formula, symmetry, system, method, remark, result, experimental value
amorphous In-Ga-Zn oxide (In:Ga:Zn = 2:1:1), -, metal atom (of those within 4 Å) whose 1s level changes most at an O vacancy (charge +2), LAK on r²SCAN geometries, "such values missed their lab check, which had only other elements; a learned potential made the glass; some sites include a lasting rearrangement of the glass", "site-averaged magnitude of C_Q for ¹¹⁵In (17 sites with In in that position) 280 MHz; ¹¹⁵In quadrupole coupling e²qQ/h (C_Q), smallest magnitude among 17 sites occupied by In 162 MHz; highest absolute value of C_Q(¹¹⁵In) across 17 sites occupied by indium 460 MHz; spread (1 s.d.) in the absolute value of the nuclear quadrupole coupling constant C_Q of ¹¹⁵In among 17 sites where the atom is indium 97 MHz; unsigned ¹¹⁵In QCC (C_Q), avg. of the 9 sites with In–O CN of 5 262 MHz", -
zincblende silicon carbide, -, "vanadium-on-silicon substitution, net magnetization 1 μB (q = 0), 2 μB (q = -1)", DFT-HSE06, such values missed their lab check, "Franck–Condon relaxation energy in charge state 0 after a vertical transition from charge state -1 0.37 eV; HR factor, q = 0, starting at the q = -1 geometry 4.2; effective mode energy in charge state 0, one-dimensional 0/-1 configuration coordinate 81 meV; Franck–Condon relaxation energy in charge state -1 after a vertical transition from charge state 0 0.36 eV; HR factor, q = -1, starting at the q = 0 geometry 4.2; effective mode energy in charge state -1, one-dimensional 0/-1 configuration coordinate 79 meV", -
bixbyite In2O3, Ia-3, "Ag on In's site, on the In site with 6 O neighbours at a mean 2.18 Å, net spin 0 μB at charge +2 and 1 μB at charge +1", DD-r²SCAN, a lower electronic state was found; the host also self-traps holes; such values missed their lab check, vertical photoionisation energy for hole release from charge state +2 1.84 eV, -
protonolysis reaction SiHCl2I(g) + HI(g) → SiCl2I2(g) + H2(g), -, -, ωB97M-V//ωB97X-D3(BJ), -, ΔH_rxn at 298 K -55.5 kJ mol⁻¹; molar Gibbs energy change on reaction at 100 °C and a pressure of 1 bar -42.1 kJ mol⁻¹; molar Gibbs energy change on reaction at 200 °C and a pressure of 1 bar -38.6 kJ mol⁻¹; molar Gibbs energy change on reaction at 300 °C and a pressure of 1 bar -35.2 kJ mol⁻¹; molar Gibbs energy change on reaction at 400 °C and a pressure of 1 bar -31.9 kJ mol⁻¹, -
amorphous Al2SiO5, -, "reaction Si-O + H2 → Si-H + H-O of one molecule with one Si-O bond, at one 1.61 Å bond picked as typical, with the attacked Si bonded to 4 O, and the leaving O to 2 Si at an angle of 144° to the bond", rev-vdW-DF2 on r²SCAN+rVV10 geometries, "barely checked against measurements; a learned potential made the glass; other bonds change too; probably about 0.2 eV too low, to judge by coupled cluster on molecules; the search is unsure in glasses with a metal", energy of the transition state with respect to the separated reactants (free molecule and glass) 2.54 eV; activation energy relative to the molecule's lowest-energy state next to the bond 2.65 eV, -
aqueous cleavage of the Si-C bond of SiF3-CH2SiH3 (a cluster model of SiC or SiCO) by OH⁻ with N(CH3)4⁺, -, "3 more waters included explicitly, 1 mol dm⁻³ etchant with its components already associated, proceeds associatively", ωB97M-V/SMD//B3LYP-D4, this method missed its lab check, "electronic part (gas phase) of the Gibbs activation barrier at 25 °C 160.3 kJ mol⁻¹; continuum solvation component of the Gibbs free energy barrier at 25 °C -16.6 kJ mol⁻¹; ZPE contribution to ΔG‡ at 25 °C -9.6 kJ mol⁻¹; thermal enthalpy contribution to ΔG‡ at 25 °C -4.5 kJ mol⁻¹; entropic component of the activation free energy (−TΔS, 25 °C) 10.9 kJ mol⁻¹", -
gas-phase ion-pair formation e⁻ + Htriaz → (CH3)2CHNNNH⁻ + iPr⁺ + e⁻, -, "parent molecule: 1,3-diisopropyltriazene", CCSD(T)//ωB97X-D3(BJ), not checked against measurements, thermodynamic energy threshold E_thr at 0 K 8.80 eV, -
TiN, Fm-3m, "randomly placed W atoms on Ti sites, 12.0 per 100 lattice sites, or 24% of the Ti sites, atoms at rest, averaged over directions", r²SCAN + Kubo-Greenwood on PBEsol geometries, -, residual resistivity ρ0 64.1 micro-ohm cm; residual electrical resistivity normalized by defect concentration 5.3 μΩ cm per % of sites, -
SiHCl3 on Si-terminated NbSi2(10-12) with 7.8 preadsorbed CH3 per nm², -, simulation cell of 1.53 nm² in the surface plane, r²SCAN+rVV10//rev-vdW-DF2, the same calculation in rev-vdW-DF2 missed its lab check on clean surfaces; the surface itself rearranges; an adsorbed state may be short-lived; may include a further rebuilding of the surface, shift in adsorption energy vs. the clean surface (positive if weaker) 0.07 eV, -
TiAlN2, I41/amd, "S trapped at a vacancy of Al, S next to 2 N, one Ti atom moved from its own site to a site of Al, including the vacancy's formation, S taken from H2S with release of H2, removed Al referred to the pure element", DFT-r2SCAN, not checked against measurements, solution energy without ZPE correction 6.28 eV; zero-point-corrected energy of solution ΔE_sol 6.22 eV, -
"slab model of the orthorhombic Pca21 ZrO2 (001) surface (free-standing, 6 cation layers)", -, "polar axis along c, 1×2 supercell (53 Å²) with 2 OH⁻ adsorbed on the positive surface and 2 H⁺ on the negative surface, 1 Zn substituting for Zr and 1 oxygen vacancy, dopants in the outermost cation layer of the negative polar surface", one-shot HSE06 on r²SCAN+rVV10 orbitals and geometries, not checked against measurements, "Zn substitution energy, wurtzite ZnO in, monoclinic ZrO2 out -0.129 eV per Zn", -
rutile TiO2, P42/mnm, "Ru on Ti's site, charge +3, spin 1/2, about Cs symmetry, nucleus: Ti with 6 O at 1.88 to 2.14 Å, 3.68 Å from the atom with the most spin, mean of 4 alike", PBEsol on HSE06 geometries, -, spin-up minus spin-down electron count in the atom's Voronoi cell 0.004 electrons, -
GeH(GeH3)2-GeH3 germanium cluster model with its Ge-Ge bond oxidized by H2O2 and HCl in aqueous solution, -, "extra explicit H2O: 3, etchant: 1 M and preassociated, oxidation: single-step", LC-ωPBE-D3(BJ)/SMD//B3LYP-D4, this method missed its lab check, "Gibbs free energy of the reactant complex relative to the separated reactants at 25 °C 25.9 kJ mol⁻¹; Gibbs free energy of activation from the separated reactants, 2 × Ge–O formed, Ge–Ge and O–O broken, H transferred, T = 25 °C 179.0 kJ mol⁻¹; relative free energy of the product complex (PC) at 25 °C, with the sum of the isolated reactants set to zero -337.2 kJ mol⁻¹", -
Al(CH3CH(CH2)CH3)2 adsorbed on Al/Ru-terminated RuAl(110), -, -, RPBE//rev-vdW-DF2, the same calculation in rev-vdW-DF2 missed its lab check, "formation energy relative to Al(s), CH4(g) and H2(g) 5.69 eV", -
wurtzite AlN, P63mc, "Ga on Al's site next to a vacancy of N, charge 0, spin 1/2, about C1 symmetry, nucleus: Al with 3 N at 1.87 to 1.90 Å, 3.13 Å from the atom with the most spin", DFT-HSE06, the isotropic part lacks core polarization, ²⁷Al Fermi contact coupling A_iso 132 MHz; b(²⁷Al) = (A∥ − A_iso)/2 12.1 MHz, -
β-Si3N4(0001) with 6.0 OH and 6.0 NH per nm², -, "recoil ejection of H from the surface, kick along the outward normal to the H atom, which has 1 H-N bond to the surface and lies 0.69 Å below the highest atom, 1.50 nm² cell at 0 K, one trajectory after a recoil of 5.403 eV", r²SCAN molecular dynamics, -, maximum restoring force on the H atom 4.76 eV/Å; vertical distance risen by H at the point of strongest force 0.62 Å; polar angle of the outgoing velocity as the H comes free 38 deg; lateral kinetic energy of the H atom as it clears the surface 0.15 eV; E_kin of the slab at the instant the ejected H clears the surface 0.20 eV; largest slab-atom displacement at the moment the ejected H comes clear 0.20 Å, -
SnH3(CH3) + BH3 → SnH4 + BH2CH3 (gas-phase ligand exchange), -, -, transition-state theory with Eckart tunneling on r²SCAN-D4//ωB97X-D3(BJ), not checked against measurements, log10 k_HPL at 100 °C (k in cm³/molecule/s) -17.2; log10 k_HPL at 200 °C (k in cm³/molecule/s) -16.3; log10 k_HPL at 300 °C (k in cm³/molecule/s) -15.7; log10 k_HPL at 400 °C (k in cm³/molecule/s) -15.3, -
H at an O vacancy site in amorphous In Sn oxide with In and Sn in the atomic ratio 9:1, -, "Fermi level at the conduction band minimum (CBM), statistics over 8 possible electron trap sites", DFT-r2SCAN, a learned potential made the glass; not checked against measurements, fraction of sites with stable charge state +1 100 %, -
amorphous silicon oxycarbide with 9% C and no H (modelled as Si42C10O64), -, "reaction Si-C + H2S → Si-SH + H-C of one molecule with one Si-C bond, at one 1.93 Å bond picked as typical, with the attacked Si bonded to 2 O and 2 C, and the leaving C to 4 Si at angles of 108°, 111° and 127° to the bond", rev-vdW-DF2 on r²SCAN+rVV10 geometries, the same calculation in r2SCAN+rVV10 missed its lab check on reaction energies; the glass is a bond-switching model, "energy of reaction from the separated gas molecule and glass, negative when energetically favored 0.72 eV", -
amorphous In-Zn-O with In:Zn = 2:1, -, "In atom (bonded to 5 O; 3.88 Å from the defect) at an O vacancy holding one H (charge +1; as H on metal; the missing O was bonded to 1 In and 2 Zn; nearest metals Zn at 1.9 Å, In at 1.9 Å, Zn at 2.4 Å, In at 3.4 Å and In at 3.5 Å)", HSE06 on r²SCAN geometries, "such values missed their lab check, which had only other elements; a learned potential made the glass", ¹¹⁵In quadrupole coupling C_Q (eQV_zz/h) -214 MHz, -
dimolybdenum carbide, "Pbcn, orthorhombic", Cl_i diffusion, RPBE on rescaled r²SCAN geometries, "not checked against measurements; the lowest interstitial has a host atom off its site, which may take a high barrier to reach; in the undisturbed crystal it would dissolve less, bind to vacancies more strongly and perhaps move faster; the small cell strains the saddle, raising its energy; reaching this path from the most stable site may cost more", Em along [001] (no ZPE) 0.63 eV; Em along [001] (incl. r2SCAN ZPE) 0.61 eV, -
Rh, Fm-3m, "in uniaxial strain normal to (110), lateral lattice held", RPBE, past the first instability in r2SCAN, true axial stress σt under 30% tensile strain 29.8 GPa; true axial stress σt under 33% tensile strain 30.0 GPa; true axial stress σt under 36% tensile strain 30.2 GPa; true axial stress σt under 39% tensile strain 30.3 GPa; true axial stress σt under 42% tensile strain 30.5 GPa; true axial stress σt under 45% tensile strain 30.5 GPa, -
Ni(acac)2 adsorbed on Ni/Si-terminated NiSi(010) (axes b < a < c), -, acac: acetylacetonate, rev-vdW-DF2, -, "longest C-C bond length in the adsorbate 1.53 Å; r_max(C–O), adsorbate-internal bonds 1.43 Å; r_max(Ni–O), adsorbate-internal bonds 2.19 Å", -
"AlN:Pb (P63mc, [Pb] = 1.3×10²¹ cm⁻³, 2.78% of Al sites)", -, "regularly spaced neutral dopants, constrained to the pristine r2SCAN cell, no SO coupling", TASK on r²SCAN geometries, not checked against measurements, calculated mean energy of the majority-spin Pb s level in the gap above the valence band edge 2.82 eV; calculated bottom of the majority-spin Pb s level in the gap above the valence band edge 2.66 eV; calculated top of the spin-majority Pb s states within the gap relative to the valence band maximum 2.91 eV; occupancy of the majority-spin Pb s-like gap state 100 %; localisation on Pb of the majority-spin Pb s defect level in the gap 35 %, -
amorphous In-Ga-O with In:Ga = 2:1, -, "O atom (bonded to 4 In; 2.97 Å from the defect) at an O vacancy holding one H (charge -1; as H on metal; the missing O was bonded to 2 In and 1 Ga; nearest metals Ga at 1.6 Å, In at 1.9 Å, In at 2.4 Å, In at 3.1 Å and Ga at 3.1 Å)", HSE06 on r²SCAN geometries, "such values missed their lab check; a learned potential made the glass; metals trap two of the electrons, and in HSE06 such forms are almost never as stable as charge +1", oxygen-17 quadrupolar coupling C_Q 2.57 MHz, -
CCCC* -> CCC* + C* at the Si-terminated tetragonal WSi2 (112) surface, -, -, harmonic transition-state theory on optB88-vdW//rev-vdW-DF2, the same calculation in rev-vdW-DF2 missed its lab check on barriers; the surface itself rearranges, "log10(kf/s⁻¹) at 200 °C -0.8; log10(kf/s⁻¹) at 300 °C 1.8; log10(kf/s⁻¹) at 400 °C 3.7; log10 of the reverse rate coefficient in s⁻¹ per surface site at 300 °C, for unit coverages of the reacting species 2.2", -
bare α-Al2O3(0001), -, "Cl atom (bonded to Nb, and to Al of the surface; one of 3 alike) of intact adsorbed NbCl5, coverage 0.73 per nm²", PBEsol ΔSCF on r²SCAN+rVV10 geometries, "its lab check passed, but had no case like this; at best metastable, as a reacted form is lower", binding energy Eb of the chlorine 2p3/2 level with respect to the vacuum level of the surface without adsorbates (calibrated to one measured line) 204.64 eV, -
interstitial O near the interface of amorphous HfO2 on amorphous In2O3, -, "2.9 Å into the amorphous In2O3 from interface 2, bonded to 1 Hf + 2 In at charge +1, bonded to 4 In at charge -2", TASK, one site in one model; the defect moves or rebonds away from this site; a charge may be bound only by the small cell; its depth differs with its charge; the same calculation in HSE06 missed its lab check, "Hubbard U of the defect level, U_eff, with q = 0 as the middle charge state 1.54 eV", -
bilayer of α-In2Se3-type Al2Te3 (fourfold side down) midway between AbBcA BcCaB and AbBcA CaAbC stacking, -, "sites labeled bottom to top, uppercase for anions and lowercase for cations", HSE06-D3(BJ) on r²SCAN+rVV10 geometries, "not checked against measurements; rough, as the gap is nearly or fully closed; sensitive to the layer spacing, which this method didn't relax", relative energy with respect to AbBcA BcCaB stacking 37.51 meV per unit cell, -
the aqueous equilibrium [As(C2H3O2)(OH)2] ⇌ [AsO(C2H3O2)(OH)]⁻ + H⁺, -, "ligand, in any protonation state: acetate", r²SCAN-D4/SMD//B3LYP-D4 with no outer waters and a literature proton hydration energy, the same calculation in ωB97M-V/SMD missed its lab check; the method's mean absolute error on like measurements is 4.0 log units, "dissociation constant (pKa, 25 °C) 10.5", -
"Ge(100)-(2×1), with one OH and one H on each dimer, and every OH on the same side of the row", -, "surface Ge atom (bonded to 3 Ge, and to O of the adsorbate; 2.8 Å below the adsorbate-free surface's top heavy atom) beside reacted O3 (split into O (on Ge) and O2 (on Ge)), coverage 0.78 per nm²", r²SCAN on r²SCAN+rVV10 geometries, other products may be lower, "Q_Bader of Ge (ground state) 0.65 e; Q_Bader of Ge (final state, incl. core-hole charge) 0.42 e", -
zinc-blende GaP, F-43m, "Sn on P's site, net spin 2 μB at charge +1 and 1 μB at charge 0", HISS, the spin is unsure; this method missed its lab check, charge-state transition level (+/0) referenced to the VBM 0.32 eV; charge-state transition level (+/0) under the CBM 2.22 eV, "GaP (F-43m): defect level below the conduction band 0.072 eV (for Sn, donor)"